{"compound": "N3Nb4", "space_group": "I4/mmm", "system": "Ru diffusing by the vacancy mechanism, on the Nb sublattice, in a pair with one Nb vacancy", "method": "PBEsol on r2SCAN geometries", "remark": "not checked against measurements", "E_b(solute–vacancy), with E_b > 0 for attraction [eV]": 0.10}
{"compound": "pair of neutral O and Ar atoms in vacuum", "system": "lowest electronic state found, unrestricted calculation", "method": "scalar-relativistic ωB97M-V", "remark": "unlike r2SCAN's", "2M_S at R = 0.15 Å": 0.00, "2M_S at R = 0.2 Å": 0.00, "2M_S at R = 0.25 Å": 0.00, "2M_S at R = 0.3 Å": 0.00, "2M_S at R = 0.35 Å": 0.00}
{"compound": "vacancy-compensated Mg-doped Pca2₁ HfO2, Mg on 3.12% of cation sites and vacancies on 1.56% of O sites", "system": "(111)-oriented film, ε = -2% (biaxial), one Hf31MgO63 special quasirandom structure, monodomain, x1 along the long cell axis, x3 along P referenced to fluorite", "method": "PBEsol", "remark": "not checked against measurements", "piezoelectric modulus e33 [C/m2]": -1.54, "piezoelectric modulus e31 [C/m2]": -1.08, "piezoelectric modulus e32 [C/m2]": -1.41, "piezoelectric modulus e15 [C/m2]": -0.15, "piezoelectric modulus e24 [C/m2]": 0.69}
{"compound": "LuNi2Ge2", "space_group": "I4/mmm", "method": "HSE06", "remark": "not checked against measurements", "areal ballistic conductance for transport normal to the (001) plane [×10¹⁵ S/m²]": 0.819, "areal ballistic conductance for transport normal to the (100) plane [×10¹⁵ S/m²]": 0.647, "areal ballistic conductance for transport normal to the (110) plane [×10¹⁵ S/m²]": 0.624, "areal ballistic conductance for transport normal to the (101) plane [×10¹⁵ S/m²]": 0.691, "areal ballistic conductance for transport normal to the (111) plane [×10¹⁵ S/m²]": 0.647, "mean ballistic G/A, averaged over all planes [×10¹⁵ S/m²]": 0.716}
{"compound": "α-Al2O3", "space_group": "R-3c", "system": "interstitial C", "method": "HSE06", "remark": "a lower state may be missing; the host's gap may be too narrow; this method missed its lab check", "E(4+/2+) - E_VBM [eV]": 3.32, "E_CBM - E(4+/2+) [eV]": 4.79, "E(2+/0) - E_VBM [eV]": 4.62, "E_CBM - E(2+/0) [eV]": 3.49, "E(0/1-) - E_VBM [eV]": 4.87, "E_CBM - E(0/1-) [eV]": 3.24}
{"compound": "amorphous SiO2 with an OH coverage of 4.1 nm⁻²", "system": "etch step (*O)2SiF2 + HCl(g) → (*O)SiClF2 + *OH (HCl breaking the Si-O back bond; once the site has reacted with 1 HF), bonded neighbors of one Si in the initial state: F (1.57 Å), F (1.58 Å), O (1.59 Å), O (1.61 Å), lateral cell area 1.45 nm²", "method": "HSE06-D3(BJ)//r2SCAN+rVV10", "remark": "r2SCAN+rVV10 missed its lab check on barriers; one patch of a glass that a learned potential made; one site of one small amorphous model; the surface is metastable, as it has a lower form", "E_a from the adsorbed state [eV]": 1.44, "energy of the transition state relative to the isolated reactants [eV]": 0.98, "reverse activation energy [eV]": 1.02}
{"compound": "gas-phase dissociative ionization e⁻ + Rh(Me-amd)(C2H4) → Rh(Me-amd) + C2H4⁺ + 2 e⁻", "system": "Me-amd: N,N'-dimethylacetamidinato", "method": "PBE0-D3(BJ)//ωB97X-D3(BJ)", "remark": "not checked against measurements; a ground state's spin is unsure", "E_th (thermochemical, 0 K) [eV]": 12.28}
{"compound": "bare Rh(111) surface", "system": "N atom (bonded to 2 H and C, and to Rh of the surface) of intact adsorbed MeNH2, θ = 1.01 nm⁻²", "method": "RPBE ΔSCF on r2SCAN+rVV10 geometries", "remark": "its lab check passed, but had no case like this", "E_B(N 1s) (E_F = 0, calibrated to one experimental line) [eV]": 399.90}
{"compound": "pair of neutral Re and Pt atoms in vacuum", "system": "collision: head-on, energy: CM frame, electronic state: lowest found", "method": "scalar-relativistic Hartree-Fock", "remark": "not checked against measurements", "r_min(E = 1000 eV) [angstrom]": 0.773, "r_min(E = 3000 eV) [angstrom]": 0.586}
{"compound": "gaseous MnI(CO)5", "system": "name: pentacarbonyliodomanganese", "method": "PBE0-D3(BJ)//ωB97X-D3(BJ)", "remark": "not checked against measurements; the double hybrid and the other functionals disagree", "vertical ionisation energy (VIE) [eV]": 8.35, "adiabatic ionisation potential (AIP) [eV]": 8.31}
{"compound": "the gas-phase ligand exchange Rh(CH2CHCH2)3 + SiH(CH3)3 → RhH(CH2CHCH2)2 + Si(CH2CHCH2)(CH3)3", "method": "ωB97X-D3(BJ)", "Rh–C bond distance (reacting bond, first reactant) [angstrom]": 2.13, "Mayer bond order (MBO) of the reactive Rh–C bond in the first reactant": 1.77, "Rh partial charge in the first reactant (Hirshfeld scheme) [e]": 0.39, "second reactant's reacting Si–H bond length [angstrom]": 1.49, "Mayer bond order of the reacting Si-H bond in the second reactant": 0.94, "Hirshfeld charge of the silicon atom in the second reactant [e]": 0.36}
{"compound": "monoclinic ZrO2", "space_group": "P21/c", "system": "Cl on O's site, charge +2, spin 1/2, on the O site with 3 Zr at a mean 2.09 Å, about C1 symmetry, nucleus: Zr with 7 O at 2.05 to 2.31 Å, 2.15 Å from the atom with the most spin", "method": "r2SCAN on HSE06 geometries", "remark": "this charge is never the stable one", "quadrupolar coupling constant of ⁹¹Zr [MHz]": -18.0, "net spin within the atom's Voronoi cell [electrons]": -0.013}
{"compound": "the reaction SiHI2* → SiI2* + H* on Si-terminated PtSi(011) (axes b < a < c)", "method": "r2SCAN+rVV10//rev-vdW-DF2", "remark": "not checked against measurements", "reaction energy with each species adsorbed separately [eV]": -0.38}
{"compound": "aqueous cleavage of the Si-O bond of SiH3-OSiH3 (a cluster model of hydrogen silsesquioxane) by acid hydrolysis with H3O⁺", "system": "microsolvated by 3 extra waters, 1 mol/L etchant, associative route", "method": "ωB97M-V/SMD//B3LYP-D4", "remark": "this method missed its lab check; probably too high, as the hydronium must stay beside the bond", "electronic energy change on forming the reactant complex from the isolated reactants [kJ mol⁻¹]": -19.1, "electronic energy of INT1 (adduct) relative to the isolated reactants [kJ mol⁻¹]": 7.2, "ΔE_elec of the H-transfer transition state TS2 vs. separated reactants [kJ mol⁻¹]": 9.5, "E_el(INT2, adduct) − E_el(separated reactants) [kJ mol⁻¹]": 7.7, "E_el(TS3, Si–O breaking and H transfer) − E_el(separated reactants) [kJ mol⁻¹]": 16.1, "electronic energy of the product complex relative to the isolated reactants [kJ mol⁻¹]": -3.1}
{"compound": "InLi2Pd", "space_group": "F-43m", "system": "cell and coordinates from the r²SCAN meta-GGA", "method": "r2SCAN + Boltzmann transport with a constant relaxation time", "remark": "this method missed its lab check on Hall coefficients for a constant mean free path; the mean Hall coefficient's sign depends on the scattering that is assumed", "low-field Hall coefficient R_0 at T = 295 K [×10⁻¹⁰ m³/C]": 0.625}
{"compound": "gas-phase reaction Al(EtCp)(CH3)2 → Al(cyclo[C(CH2)CHCHCHCH])(CH3)2 + CH3", "method": "a collision-limit estimate on ωB97M(2)//PBE0-D3(BJ) with Lindemann falloff", "remark": "not checked against measurements", "common logarithm of an upper bound to k in s⁻¹ at 300 °C, N2 bath gas at 100 Pa": -10.5}
{"compound": "alpha-Ge", "system": "Li interstitial, lowest-energy configuration for each charge state", "method": "HSE06", "elastic dipole P at charge +1, Fermi level at the valence band maximum, with P_ij = P δ_ij (positive for expansion of the host) [eV]": 3.8}
{"compound": "layered hexagonal ZnO alloyed with Mg (16.7% of the cation sublattice), flat layers imposed", "system": "fully relaxed Zn40Mg8O48 supercell, one special quasi-random structure", "method": "PBEsol", "remark": "the same calculation in HSE06 missed its lab check", "calculated band-gap energy (counting any defect levels) [eV]": 1.13}
{"compound": "a free-standing (100) film of 6 cation layers cut from β (C2/m) Ga2O3", "system": "indexed on a 12.2 × 3.0 × 5.8 Å cell, bare", "method": "r2SCAN+rVV10", "remark": "this method missed its lab check", "Δd_1,2/d_bulk (cation layers counted from the surface, average of both surfaces) [%]": -0.1, "Δd_2,3/d_bulk (cation layers counted from the surface, average of both surfaces) [%]": -1.1, "Δd_3,4/d_bulk (cation layers counted from the surface, average of both surfaces) [%]": -0.1}
{"compound": "GaN", "space_group": "P63mc", "system": "Mn substituting for Ga at the I2 intrinsic stacking fault on (0001), net charge -1 e", "method": "PBEsol on r2SCAN geometries", "remark": "not checked against measurements", "dopant segregation energy at the site closest to the fault plane, taken from the side of the polar fault with the lower dopant energy, negative values meaning segregation is favored [eV]": 0.032, "dopant segregation energy at the most favorable site near the fault, taken from the side of the polar fault with the lower dopant energy, negative values meaning segregation is favored [eV]": -0.017}
{"compound": "the Lu adatom on Al/Lu-terminated C15 Al2Lu(110)", "system": "ideal cut, lowest-energy termination", "method": "PBEsol", "remark": "the same calculation in r2SCAN missed its lab check on pure metals' adatoms; its lowest form is Lu on Al's site plus Al adatom; this ideal face wouldn't be stable in equilibrium", "E_m∥, migration barrier in the [-110] direction [eV]": 1.62, "diffusion activation energy parallel to [-110], including the defect formation energy, for the stoichiometric crystal at 300 °C [eV]": 2.21, "saddle-point energy for migration along [-110] relative to the path's lowest metastable state [eV]": 1.42}
{"compound": "Y/F co-substituted tetragonal HfO2 of space group P42/nmc, with Y on 12.5% of cation sites and F on 6.25% of anion sites", "system": "fully relaxed Hf28Y4O60F4 supercell, one special quasi-random structure", "method": "r2SCAN+rVV10", "remark": "this method missed its lab check; the tetragonal cell is distorted, and is tetragonal only on average", "energy relative to the polar orthorhombic Pca2_1 phase [meV per formula unit]": 36.6}
{"compound": "CuAu-type In0.5Ga0.5As", "system": "In vacancy, atomically ordered alloy, global-minimum geometry for each charge state q", "method": "DD-r2SCAN", "remark": "not checked against measurements", "E(0/1-) - E_VBM [eV]": 0.07, "pressure coefficient of ε(0/-1) − E_V [meV/GPa]": -42, "pressure derivative of the (0/-1) level depth below the conduction-band minimum [meV/GPa]": 142}
{"compound": "the gas-phase dissociative ionization e⁻ + GaBr3(NCMe) → GaBr2(NCMe)⁺ + Br + 2 e⁻", "system": "NCMe: acetonitrile", "method": "ωB97M-V//ωB97X-D3(BJ)", "remark": "not checked against measurements", "E_th (thermochemical, 0 K) [eV]": 9.89}